DFT results

Compound  Space group  System  Theory  Remark  Result
aqueous [SnF5(H2O)]⁻  -  octahedral, singlet  B3LYP-D4/C-PCM with 12 explicit outer waters  -  mean distance from tin to the coordinated fluorine atoms 2.004 Å; average Sn–O distance to the coordinated water molecules 2.085 Å; number of H-bonds donated by the solute to the outer waters 2; number of solute–outer water hydrogen bonds with the solute as acceptor 6
amorphous In-Zn mixed oxide with a molar In-to-Zn ratio of 1:1  -  Zn atom (bonded to 5 O; 3.86 Å from the defect) at interstitial H (charge -1; as H on metal; nearest metals Zn at 1.7 Å, Zn at 1.8 Å, In at 2.2 Å, Zn at 3.3 Å and Zn at 3.3 Å)  r²SCAN  such values missed their lab check; a learned potential made the glass; usually not the lowest form at this charge; includes a lasting rearrangement of the glass  ⁶⁷Zn quadrupolar coupling constant C_Q -17.9 MHz; asymmetry parameter of the nuclear quadrupole interaction 0.52
the reaction AlCl3F* → AlCl2F* + Cl* on Al-terminated γ-TiAl(110)  -  -  r2SCAN+rVV10//rev-vdW-DF2  the same calculation in rev-vdW-DF2 missed its lab check; the slab's lower magnetic state isn't used  intrinsic activation energy of the surface step, from the adsorbed reactant 0.02 eV
amorphous In-Ga mixed oxide with a molar In-to-Ga ratio of 3:1  -  O atom (bonded to 4 In; 3.65 Å from the defect) at an O vacancy (charge +2; the missing O was bonded to 3 In and 1 Ga; nearest metals Ga at 1.9 Å, In at 2.3 Å, In at 2.5 Å, In at 2.5 Å and In at 3.4 Å)  HSE06 on r2SCAN geometries  such values missed their lab check; a learned potential made the glass; includes a lasting rearrangement of the glass  ¹⁷O quadrupole coupling C_Q (eQV_zz/h) 1.68 MHz
hexagonal lanthana  P-3m1  interstitial Zn atom, in the lowest-energy configuration along its migration path  GGA-PBEsol  not checked against measurements  P_min (q = 0), lowest principal value of the elastic dipole tensor Pij (P > 0 for expansion) 5.4 eV; middle principal value of the elastic dipole tensor Pij at q = 0 (positive = expands the crystal) 11.3 eV; largest principal value of the elastic dipole tensor in charge state 0 (positive for lattice expansion) 11.7 eV
Lu-substituted wurtzite AlN (16.7% cation-site substitution)  -  (0001) film, in-plane biaxial strain +1%, a single quasi-random Al40Lu8N48 configuration  GGA-PBEsol  the same calculation in r2SCAN+rVV10 missed its lab check  square of the thickness-mode electromechanical coupling factor kt 15.9 %
substrate-free HfO2 film 5 cation layers thick, cut parallel to the (101) plane of the tetragonal P42/nmc crystal  -  4 adsorbed H2O per face per 45 Å² surface unit cell, indices based on a 3.6 × 3.6 × 5.2 Å unit cell  one-shot HSE06 on r2SCAN+rVV10 orbitals and geometries  not checked against measurements  energy of the parent bulk crystal relative to the bulk monoclinic (P21/c) phase 155.5 meV per cation
a-InGaZnO (In:Ga:Zn = 5:1:3)  -  O atom (bonded to 2 In and 1 Ga; 2.89 Å from the defect) at an O vacancy holding one H (charge +1; as H on metal; the missing O was bonded to 3 In and 1 Zn; nearest metals In at 2.0 Å, In at 2.2 Å, Zn at 2.2 Å, In at 2.7 Å and In at 3.5 Å)  r²SCAN  not checked against measurements; a learned potential made the glass; without the cell's charged background, about 0.2 eV higher per unit of positive charge; with the core hole its sign may differ  O 1s binding energy shift without final-state effects, relative to the O average in the defect-free film -0.19 eV; initial-state oxygen 1s core-electron binding energy minus that of the same atom without the defect -0.03 eV
titanium mononitride  Fm-3m  Li solute, rich limits from the elemental reference phases or the onset of spontaneous vacancy formation, neglecting secondary compound phases  RPBE on r2SCAN geometries  not checked against measurements  equilibrium activation energy for diffusion by the interstitial mechanism, relative to its most stable site (Ti-rich limit) 5.39 eV; equilibrium activation energy for diffusion by the interstitial mechanism, relative to its most stable site (N-rich limit) 7.16 eV
a single Cu adatom on bare α-Al2O3(0001)  -  -  transition-state theory on HSE06//r2SCAN+rVV10 with r2SCAN+rVV10's prefactor  the same calculation in r2SCAN+rVV10 missed its lab check on barriers  hopping rate per path in the easiest direction at 25 °C 1e+09 s⁻¹; hopping rate per path in the easiest direction at 100 °C 4.7e+09 s⁻¹; hopping rate per path in the easiest direction at 250 °C 2.6e+10 s⁻¹; hopping rate per path in the easiest direction at 400 °C 6.7e+10 s⁻¹
an O vacancy near the interface of SiO2 on Si3N4  -  2.7 Å into the amorphous SiO2 from interface 1, at a site bonded to 2 Si  HISS  one site in one model; shallow levels aren't counted  stable charge state at the VBM of amorphous Si3N4 2 e; equilibrium charge state at EF = EC in a-Si3N4 -2 e
W(110)/amorphous Al2O3/W(110) stack  -  Al atom (bonded to 5 O at 1.79 to 2.05 Å; 5.5 Å into the amorphous Al2O3 from the electrode's outer plane) in a stack  PBEsol ΔSCF on r2SCAN geometries  atoms' shifts narrowly missed their lab check; one small model of the interface; the stack has a lower, rebuilt form; the shift's zero is unsure by a few tenths of an eV; the frozen core made Al's shifts 12% off in test molecules  Al 2p CLS vs. mean BE in a-Al2O3 at 3–5.5 Å from the metal 0.44 eV; initial-state term of ΔEB(Al 2p) relative to the mean EB at 3–5.5 Å from the metal in the a-Al2O3 0.43 eV; ΔBE(Al 2p) from final-state screening (vs. a-Al2O3 average at 3–5.5 Å from the metal) 0.01 eV
otherwise H-passivated Si(001)-2×1 surface  -  reaction AsH3(g) → AsH2* + H* (dissociative adsorption) at the two atoms of one dimer (bare Si and bare Si), surface cell area 2.36 nm²  transition-state theory on HSE06-D3(BJ)//r2SCAN+rVV10  r2SCAN+rVV10 missed its lab check on barriers  decadic logarithm of the rate per available site in 1/s, from the gas phase over the barrier, at 1 Torr and 800 °C 4.6; decadic logarithm of the rate per available site in 1/s, from the gas phase over the barrier, at 1 Torr and 1000 °C 4.3; log10 of the rate constant in s⁻¹ from the adsorbed state at 400 °C 9.2; log10 of the rate constant in s⁻¹ from the adsorbed state at 600 °C 10.0; log10 of the rate constant in s⁻¹ from the adsorbed state at 800 °C 10.5; log10 of the rate constant in s⁻¹ from the adsorbed state at 1000 °C 10.8
the gas-phase dissociative electron attachment e⁻ + Sb(NH2) → Sb + NH2⁻  -  -  ωB97M-V//ωB97X-D3(BJ)  not checked against measurements; a ground state's spin is unsure  thermodynamic energy threshold E_thr at 0 K 1.72 eV
In-site Sn with added H close to the a-HfO2/a-In3GaZn2O8 interface  -  distance from interface 1 into the amorphous In3GaZn2O8: 1.5 Å  HSE06  one site in one model; not checked against measurements  binding energy Eb referenced to an isolated H atom, positive for a bound state, with the defect charge unchanged at +1 2.40 eV; detachment energy of hydrogen as a free atom when the Fermi level lies at the valence band edge of amorphous In3GaZn2O8 5.14 eV; hydrogen binding energy (positive when bound, relative to the free atom) for a midgap Fermi level in amorphous In3GaZn2O8 4.01 eV; H binding energy with EF at the conduction band edge of a-In3GaZn2O8 (free-atom reference, positive = bound) 2.87 eV
atomic C adlayer on Ni(111)  -  0.85 nm² surface supercell  optB88-vdW//rev-vdW-DF2  not checked against measurements  average formation energy per adsorbate at a coverage of 1.2 nm⁻², relative to gas-phase CH4 and H2 1.58 eV; average formation energy per adsorbate at a coverage of 4.7 nm⁻², relative to gas-phase CH4 and H2 1.58 eV
clean Co(0001)  -  reaction Hf(NMe2)4 → C8H23HfN4* + H* (by C-H scission; Hf(NMe2)4 = tetrakis(dimethylamido)hafnium) at a full inhibitor layer of aniline (bound by aniline → C6H6N* + ½ H2; 2.0 per nm²), less one molecule per cell,, supercell area 1.47 nm², p_gas = 10 Pa  transition-state theory on optB88-vdW//r2SCAN+rVV10  not checked against measurements; with estimated vibrations  log10[k(250 °C)/s⁻¹] for the adsorbed precursor state reacting 3.6
surface reaction SiIN(C(CH3)(NCH(CH3)2))(CH(CH3)2)(ads) → iPr-amd(ads) + SiI(ads) on NiSi2(111) with Si termination  -  iPr-amd: N,N'-diisopropylacetamidinate  optB88-vdW//rev-vdW-DF2  the same calculation in rev-vdW-DF2 missed its lab check; the surface itself rearranges; a lower path, on which other bonds change too, may exist  intrinsic activation energy of the surface step, from the adsorbed reactant 0.91 eV
HfO2 in the tetragonal P42/nmc structure with Yb replacing 6.25% of the cations, charge-balanced by vacancies on 1.56% of the O sites  -  stress-free, Hf30Yb2O63 SQS supercell, one configuration  LDA  not checked against measurements  mean optical dielectric constant 5.17
OH-terminated a-InGaZnO4, 6.9 OH/nm²  -  etch step *In + *OH + HF(g) + HF(g) → *In-F + HF(g) + H2O(g) (HF turning OH into H2O, with a second HF as the proton's relay, with its F going to In), surface unit cell of 1.16 nm²  r2SCAN+rVV10  one patch of a glass that a learned potential made; the saddle covers only a later part of the step; the surface is metastable, as it has a lower form  vibrational zero-point correction to ΔE‡, relative to the first structure on the path 0.03 eV; zero-point energy correction to the transition-state energy, relative to the separated reactants 0.20 eV
HfSiO4 glass  -  reaction Si-O + H2 → Si-H + H-O of one molecule with one Si-O bond, one site chosen for a low-lying TS, bond length 1.59 Å, attacked Si neighbors: 4 O, leaving O neighbors: 1 Si + 1 Hf, Si–O–Hf angle: 103°  transition-state theory on r2SCAN+rVV10  not checked against measurements; a learned potential made the glass; may be several orders of magnitude too high; the search is unsure in glasses with a metal; the attacked bond doesn't fully break; no tunnelling or back reaction  decadic logarithm of the rate coefficient in s⁻¹ for a molecule in the site neighbouring the bond at 25 °C -14.3; log₁₀ of the pseudo-first-order rate constant per bond in s⁻¹, in equilibrium with gas at 1 bar and 25 °C -20.8
gas-phase dissociation GaMe2(iBu)⁺ → GaMe(iBu)⁺ + CH3  -  -  ωB97M-V//ωB97X-D3(BJ)  not checked against measurements  0 K dissociation energy 0.83 eV
antipolar orthorhombic Hf0.5Zr0.5O2 (Pbca) with 6.25% of the cations replaced by La and 3.12% of the anions by F  -  stress-free, Hf15Zr15La2O62F2 SQS supercell, one configuration  HSE06 on r2SCAN+rVV10 geometries  not checked against measurements  energy relative to the polar orthorhombic Pca2_1 phase -3.5 meV per formula unit
gas-phase reaction WCl5 + Si(OH)(OSiH3)3 → W(OSi(OSiH3)3)Cl4 + HCl  -  second reactant: a molecular model of a lone silanol; surface modeled: silica  ωB97X-D3(BJ)  -  distance between the W and Cl atoms of the reacting bond in the first reactant 2.30 Å; Mayer bond order of the reacting W-Cl bond in the first reactant 1.10; first reactant's Hirshfeld charge on tungsten 0.51 e; H–O bond length (reacting bond, second reactant) 0.96 Å; second-reactant Mayer bond order for the H–O bond that undergoes reaction 0.93